| Crystal | Symmetry | System | Functional | Remark | Result |
|---|---|---|---|---|---|
| zinc-blende CdTe | F-43m | P incorporated on the Cd sublattice | HSE06 hybrid DFT | spin-orbit coupling matters here, and is left out | ε(+/0) − Ev 1.16 eV; Ec − ε(+/0) 0.42 eV |
| Si₀.₅Ge₀.₅(001) channel strained to Si with HfO₂/SiO₂ as gate dielectric | - | Hf atom (bonded to 6 O at 1.95 to 2.48 Å; 0.8 Å into the amorphous SiO2 from the SiO2/HfO2 interface nearest the channel's lower face) in a stack | HSE06 hybrid DFT | one small model of the interface; the alloy is an ordered stand-in | ground-state Hf partial charge from intrinsic atomic orbitals 1.65 e |
| Y at the Σ3 (111)[1-10] symmetric tilt grain boundary in bcc Mo | - | one solute atom per 0.69 nm² | RPBE | the same calculation in r2SCAN missed its lab check | segregation energy at the preferred site with respect to the substitutional position in bulk Mo (negative = exothermic) -1.19 eV |
| a-Ga-Zn-O (cation ratio Ga:Zn = 5:1) | - | O atom (bonded to 2 Ga and 1 Zn at 1.82 to 2.03 Å), pristine, quenched model 8 | LAK on r2SCAN geometries | such values missed their lab check; a learned potential made the glass | ¹⁷O NMR quadrupolar coupling parameter C_Q 5.35 MHz |
| bare β-Si3N4(0001) | - | reaction SiH(NMe2)3 → SiH(NMe2)2* + NMe2* (dissociative adsorption), 1.50 nm² cell | r2SCAN+rVV10 | - | vibrational zero-point contribution to the energy barrier from the adsorbed state -0.07 eV; ZPE(TS) − ZPE(separated reactants) 0.02 eV; ZPE contribution to the adsorption energy of the intact reactant 0.09 eV; zero-point energy correction to ΔE_rxn (separated reactants → product) 0.02 eV |
| zinc-blende InP | F-43m | Al in an interstitial position, at the global minimum of its migration energy profile | HSE06 hybrid DFT | a rival form or path lies close; the same calculation in r2SCAN missed its lab check | diagonal component of the isotropic elastic dipole tensor, P11 = P22 = P33 (charge state +1, EF at VBM, positive for lattice expansion) 9.7 eV |
| one Sr atom on free-standing monolayer 1H-MoS2 with Re in place of one Mo | - | where it lands | r2SCAN+rVV10 | this method missed its lab check | out-of-plane distance from the center plane of the sheet 3.52 Å |
| ZrSiO4 | I41/amd | La on Zr's site, charge +1, spin 1, about C1 symmetry, nucleus: La with 8 O at 2.30 to 2.60 Å, part of the defect, 4.86 Å from the atom with the most spin | HSE06 hybrid DFT | the defect's images may have set the spin's place; the isotropic part lacks core polarization | smallest-magnitude principal value of the ¹³⁹La hyperfine tensor -5.97 MHz; lanthanum-139 principal hyperfine constant A2 (second largest in magnitude) 14.2 MHz; eigenvalue of the ¹³⁹La hyperfine interaction tensor with the largest absolute value -17.6 MHz |
| wurtzite Al₀.₇₅Sc₀.₂₅N(0001) thin-film capacitor with its top and bottom V(110) electrodes shorted together | - | 8 ML (cation planes), zigzag-chain ordering of the minority cation, bcc V coherently strained to the film, one domain | spin-polarized r2SCAN+rVV10 on geometries relaxed without spin | the same calculation in r2SCAN+rVV10 missed its lab check; the electrode is strained by up to 5.3%; an interface reacted; includes any change in the interface's bonding | change in electron Schottky barrier height on polarization reversal (P away from minus toward the electrode) -0.59 eV |
| oxidation of the Ge-Sn bond in the GeSn cluster model Ge(OH)₃-SnH₃ by aqueous peracetic acid | - | 3 extra explicit H2O, [etchant] = 1 M, multistep oxidation pathway | PBE0-D3(BJ)/SMD//B3LYP-D4 | this method missed its lab check; the change with temperature is unreliable | lg(k/s⁻¹) per bond from Eyring theory at 80 °C and c(etchant) = 1 mol/L -1.0 |
| H₂O₂(ads) → OOH(ads) + H(ads) on acetylacetonate-covered Rh(111) (1.9 ligands/nm²) | - | 1.57 nm² cell, acac: acetylacetonate | rev-vdW-DF2 | this method missed its lab check on clean surfaces' barriers; an adsorbed state may be short-lived; only an estimate, as no saddle converged; a reactant or product has no intact minimum; further bonds break past the saddle | forward activation barrier from the adsorbed reactant 0.55 eV |
| a-InGaZnO (In:Ga:Zn = 2:1:3) | - | Zn atom (bonded to 4 O; 3.16 Å from the defect) at an O vacancy (charge +2; the missing O was bonded to 2 In and 1 Zn; nearest metals Zn at 2.4 Å, Zn at 2.6 Å, In at 2.7 Å, In at 3.0 Å and In at 3.1 Å) | HSE06 on r2SCAN geometries | such values missed their lab check; a learned potential made the glass | C_Q(⁶⁷Zn) 19.7 MHz |
| amorphous In-Ga oxide (In:Ga = 2:1) | - | O atom (bonded to 2 In and 1 Ga at 1.78 to 2.14 Å), defect-free, quenched sample 8 | r2SCAN with semicore states | such values missed their lab check; a learned potential made the glass | ¹⁷O NMR quadrupolar coupling parameter C_Q 5.28 MHz |
| decomposition Mo(CO)₃* → Mo(CO)₂* + CO* on MoSi₂(110) (tetragonal, Mo/Si-terminated) | - | - | rev-vdW-DF2 | this method missed its lab check; no saddle, and the path may rise further | activation energy along the proposed path, from the adsorbed reactant 0.59 eV |
| P on Ni's site in amorphous Ni50Ta50 | - | mean over sites | PBEsol on r2SCAN geometries | the same calculation in r2SCAN missed its lab check; a learned potential made the glass; only 2 sites gave a value; sites were chosen for an easy hop of the host's atom | Q − Q_self for the vacancy hop, with Ni as the self-diffusing atom (barrier difference less binding) -0.65 eV |
| β-Ga₂O₃ | - | defect pair of Ge incorporated on the Ga sublattice and H in an interstitial position, charge 0, on the Ga site with 4 O at 1.84 to 1.87 Å, atom: O with 3 Ga at 1.85 to 1.95 Å, 2.3 Å from the defect | HSE06 ΔSCF on r2SCAN geometries | such values missed their lab check | O 1s core-level shift relative to the same site in the perfect crystal -0.23 eV; O 1s core-level binding energy shift relative to the average over O sites in the perfect crystal -0.46 eV |
| tetragonal Al-Hf compound Al₃Hf | I4/mmm | isolated [100] nanowire with a diameter of 0.47 nm, made, D022, 4 atoms per period, Al₃Hf, competing spin solution with moments as large as 0.27 μB adding up to 0.4 μB | RPBE on rescaled r2SCAN geometries | functionals differ widely on its moments | total energy relative to the non-spin-polarised solution (per cell of 4 atoms) -0.024 eV |
| interstitial C near the SiO₂/4H-SiC interfaces on both polar faces (model 3) | - | a-SiO₂ on 4H-SiC(0001), Si face, interface 1, 4.9 Å into the SiO₂, neighbours 1 O, 1 Si at q = +2, 1 O, 2 Si at q = -1 | TASK | one site in one model; shallow levels aren't counted; includes a wider rearrangement of the stack; the defect moves or rebonds away from this site; its depth differs with its charge | q(EF = E_VBM), 4H-SiC 2 e; stable defect charge in the n-type limit (EF = E_CBM) of 4H-SiC -1 e |
| shorted metal-ferroelectric-metal structure of Pca2_1 Hf₀.₅Zr₀.₅O₂(001) with Mo(110) as top and bottom electrodes | - | 8 cation planes thick, ordered alloy, bcc Mo strained to fit the film, abrupt single-domain model, polarization counted from cubic fluorite, with Ta in place of the metal of the electrode's first plane at its top interface, polarized away from the top interface, planes counted from the interface that the polarization points away from | r2SCAN+rVV10 | not checked against measurements | g(EF) for cation layer 1 0.12 per eV per cation; g(EF) for cation layer 2 0.0088 per eV per cation; g(EF) for cation layer 3 0.00048 per eV per cation; g(EF) for cation layer 4 4.7e-05 per eV per cation; g(EF) for cation layer 5 5e-05 per eV per cation; g(EF) for cation layer 6 0.00062 per eV per cation |
| uncovered TiN(100) substrate | - | one impact of a neutral 25 eV Ar atom, normal incidence, impact line 0.63 Å from a top N atom and 1.49 Å from a Ti atom 0.2 Å below the top, slab at 0 K, at peak force on the projectile | r2SCAN molecular dynamics | one trajectory, not a mean | force felt by the impacting particle 21.2 eV/Å; distance from the impinging particle to its closest titanium neighbor 1.81 Å; height of the topmost host atom minus that of the projectile -0.83 Å; kinetic energy E_kin of the bombarding particle 4.39 eV |
| reaction Al(C2H5)* + H* → Al* + C2H6* on Al-terminated D023-ZrAl3(110) | - | - | harmonic transition-state theory on r2SCAN+rVV10//rev-vdW-DF2 | the same calculation in rev-vdW-DF2 missed its lab check on barriers | base-10 logarithm of the per-site forward rate constant in s⁻¹ at 200 °C and unit coverages -7.2; base-10 logarithm of the per-site forward rate constant in s⁻¹ at 300 °C and unit coverages -3.6; base-10 logarithm of the per-site forward rate constant in s⁻¹ at 400 °C and unit coverages -1.1; log₁₀(k_−1/s⁻¹), reverse step, per site with θ = 1 for each reacting adsorbate, T = 300 °C -4.0 |
| NH₂/OH/NH-terminated a-Si₂N₂O (1.7, 3.4 and 3.4 groups/nm², respectively) | - | etch step (*NH)2(*O)Si(OH) + H2O(g) → (*NH)2Si(OH)2 + *OH (H2O breaking the Si-O back bond), reacting Si: initial d(Si-O) = 1.62, 1.66 Å, d(Si-N) = 1.70, 1.73 Å, 1.66 Å bond broken, 1.18 nm² supercell | RPBE//r2SCAN+rVV10 | not checked against measurements; its edge-sharing tetrahedra may be unusually reactive; one patch of a glass that a learned potential made; one site of one small amorphous model; the surface is metastable, as it has a lower form | E(product) − E(separated reactants) -0.16 eV |
| C-type Dy₂O₃ | - | Rh incorporated on the Dy sublattice, site 8a, first coordination shell 6 × O, average site–O distance 2.28 Å | G0W0 from r2SCAN + r2SCAN relaxation energies | less sure for a partly filled d or f shell; the host's gap may be too narrow; not converged with the cell's size; not checked against measurements | ε(+/0) − Ev 2.04 eV; ε(0/−) − Ev 3.96 eV |
| Si(100)-(2×1), with one NH2 and one H on each dimer, and every NH2 on the same side of the row | - | Zr atom (bonded to 4 N, and to N of the surface) of intact adsorbed Zr(NMe2)4, coverage 0.85 per nm² | PBEsol ΔSCF on r2SCAN+rVV10 geometries | not checked against measurements; less sure for a transition metal in a compound | zirconium 3d5/2 core-level binding energy shift relative to Zr with 4 N neighbours in gaseous Zr(NMe2)4 -1.00 eV |